First-principles data

Ag2AuGa8 in C2/m
functional: DFT-r2SCAN
field gradient's asymmetry (Ag): 0.03
field gradient Vzz (Au): 8.80 ×10²¹ V/m²
field gradient's asymmetry (Au): 0.24
quadrupole coupling size (Au): 116 MHz
highest NQR line (Au): 58.8 MHz

Sc3RuIr2Ge3 in Amm2
functional: DFT-r2SCAN
field gradient's asymmetry (Ru): 0.23
field gradient Vzz (Ir): 16.4 ×10²¹ V/m²
field gradient's asymmetry (Ir): 0.38

TaNbAu in P21/m
functional: DFT-r2SCAN
field gradient's asymmetry (Nb): 0.10

Y2ScPtGa3Ge2 in Amm2
functional: DFT-r2SCAN
field gradient's asymmetry (Y): 0.42

KAuNpS3 in Cmcm
functional: r2SCAN+rVV10
field gradient's asymmetry (K): 0.54
field gradient Vzz (Au): -20.0 ×10²¹ V/m²
field gradient's asymmetry (Au): 0.26

Sc2Ir5GaSi2 in P4/mbm
functional: DFT-r2SCAN
field gradient's asymmetry (Si): 0.26

LaPtAl in Pbcm
functional: DFT-r2SCAN
field gradient's asymmetry (La): 0.03
field gradient Vzz (Pt): -11.4 ×10²¹ V/m²
field gradient's asymmetry (Pt): 0.40

GdAuSn in P63mc
functional: DFT-r2SCAN
field gradient's asymmetry (Gd): 0.05
field gradient Vzz (Au): 4.43 ×10²¹ V/m²
field gradient's asymmetry (Au): 0.00

HfPd6Au2 in C2/m
functional: DFT-r2SCAN
field gradient's asymmetry (Hf): 0.76
field gradient Vzz (Au): -10.7 ×10²¹ V/m²
field gradient's asymmetry (Au): 0.04

Pd2Cu5Au5 in C2/m
functional: DFT-r2SCAN
field gradient's asymmetry (Pd): 0.22

LaAu2Ga3 in C2/m
functional: DFT-r2SCAN
field gradient's asymmetry (La): 0.02

La3Co in Pnma
functional: DFT-r2SCAN
field gradient's asymmetry (Co): 0.17

Fe4Pt in I4/m
functional: DFT-r2SCAN
field gradient's asymmetry (Fe): 0.08
field gradient Vzz (Pt): 13.4 ×10²¹ V/m²
field gradient's asymmetry (Pt): 0.00

VPdPtAu in P4mm
functional: DFT-r2SCAN
field gradient's asymmetry (V): 0.18

Li2HgGeF8 in C2/m
functional: DFT-r2SCAN
field gradient's asymmetry (Li): 0.40
field gradient Vzz (Hg): -38.4 ×10²¹ V/m²
field gradient's asymmetry (Hg): 0.75

WPd4Au in Pmmm
functional: DFT-r2SCAN
field gradient's asymmetry (W): 0.83
field gradient Vzz (Au): 2.91 ×10²¹ V/m²
field gradient's asymmetry (Au): 0.15
quadrupole coupling size (Au): 38.5 MHz
highest NQR line (Au): 19.3 MHz

K2RaPb4 in C2/c
functional: DFT-r2SCAN
field gradient's asymmetry (Ra): 0.11

YRh2Ir in R-3m
functional: DFT-r2SCAN
field gradient's asymmetry (Rh): 0.29

Li2Ag2Au2InAl in P-4m2
functional: DFT-r2SCAN
field gradient's asymmetry (Ag): 0.06
field gradient Vzz (Au): -1.96 ×10²¹ V/m²
field gradient's asymmetry (Au): 0.64
quadrupole coupling size (Au): 26.0 MHz
highest NQR line (Au): 13.8 MHz

BiIrF8 in P21/m
functional: r2SCAN+rVV10
field gradient's asymmetry (Bi): 0.04
field gradient Vzz (Ir): 33.7 ×10²¹ V/m²
field gradient's asymmetry (Ir): 0.03

Gd2YIrAu2In3 in Amm2
functional: DFT-r2SCAN
field gradient's asymmetry (Gd): 0.82

Ni2RuPt3 in Cmmm
functional: DFT-r2SCAN
field gradient's asymmetry (Ru): 0.43

HfIr2Al3 in Pmc21
functional: DFT-r2SCAN
field gradient's asymmetry (Hf): 0.89

Au8Zn2Si in Immm
functional: DFT-r2SCAN
field gradient's asymmetry (Si): 0.20